Computed values

PBEsol + non-self-consistent spin-orbit coupling on rescaled r2SCAN geometries gives a substrate-free layer, 2.95 nm thick, parallel to the (001) plane of NbAs (space group I4₁md) (20 atomic planes, different top and bottom terminations (top: Nb), ordered array of 8.3 O adatoms per nm² on the upper surface) an electronic density of states D(E_F) per atom of the conducting material of 0.187 states/(eV atom).
r²SCAN gives a suspended 0.94 nm diameter [100]-oriented nanowire of Al₃Zr (space group I4/mmm) (Strukturbericht D0₂₃, 16 atoms per translational repeat, stoichiometry Al₁₂Zr₄) (remark: magnetic here, unlike the bulk, perhaps spuriously; its moments gain little, and may vanish with more k-points) a N(E_F) of 0.540 states/(eV atom).
PBEsol on rescaled r2SCAN geometries predicts that a substrate-free layer, 0.67 nm thick, parallel to the (100) plane of NbP (space group I4₁md) (slab of 4 atomic layers, ordered F adlayer (2.6 atoms/nm²) on the top surface) has an electronic density of states D(E_F) per atom of the conducting material of 0.547 states/(eV atom).
r²SCAN predicts that a free-standing 0.65 nm thick (11-20) film of MoP (space group P-6m2) (4 atomic layers, with 5.6 F atoms/nm² adsorbed in an ordered layer on the top face) has an electronic density of states D(E_F) per atom of the conducting material of 0.578 states/(eV atom).